Compound; Symmetry; Case; Method; Strong optical absorption onset E_onset at 10 μm⁻¹ [eV]; R(589 nm) [%]; Refractive index n (λ = 589 nm); Imaginary part of the refractive index at 589 nm; Refractive index n (λ = 193 nm); Imaginary part of the refractive index at 193 nm
defect chalcopyrite manganese selenogallate; -; [001] axis strained uniaxially by +0.5%; DFT-PBEsol; 2.222; 32.93; 3.672; 0.266; 1.860; 1.999
yttrium orthoborate; R-3c; -; TASK; 7.950; 6.415; 1.678; 0.000; 1.884; 0.000